DFT results

LiNbO3-type LiReO3 by r2SCAN meta-GGA => transparency bandwidth above the lowest plasmon energy 0.75 eV, width of the spectral range with hyperbolic behavior 0.31 eV, chroma 38, CIELAB L* 65, CIELAB red–green component 11, colour coordinate b* 37
Sr2TaO4 in I4/mmm, No. 139 by r2SCAN+rVV10 => transparency bandwidth above the lowest plasmon energy 2.97 eV, width of the spectral range with hyperbolic behavior 0.18 eV, chroma 36, CIELAB L* 40, CIELAB red–green component 29, colour coordinate b* 20
AgSnP2Se6 in C2, No. 5 by r2SCAN meta-GGA => transparency bandwidth above the lowest plasmon energy 0.07 eV, width of the spectral range with hyperbolic behavior 0.08 eV, chroma 2, CIELAB L* 64, CIELAB red–green component 0.00, colour coordinate b* 2
cubic BaOsO3 by r2SCAN meta-GGA => transparency bandwidth above the lowest plasmon energy 1.57 eV, width of the spectral range with hyperbolic behavior 0.00 eV, chroma 20, CIELAB L* 31, CIELAB red–green component -6, colour coordinate b* -19